First-principles data

* 1T-titanium disulfide (P-3m1): rev-vdW-DF2 formation enthalpy -1.40 eV/atom [expt.: formation enthalpy -407.1 kJ/mol (hexagonal, 298 K)]
* orthorhombic CrO(OH) (chromium oxyhydroxide) (Pmn2₁): r2SCAN+U formation enthalpy -1.92 eV/atom [expt.: Cr2O3(H2O) (phase not stated): formation enthalpy -360 kcal/mol (298 K)]
* triclinic BiGeS₄ (P-1): r2SCAN+rVV10 formation enthalpy -0.35 eV/atom
* NaSr6BiPo6Te2 (Fm-3m): r2SCAN+rVV10 formation enthalpy -1.50 eV/atom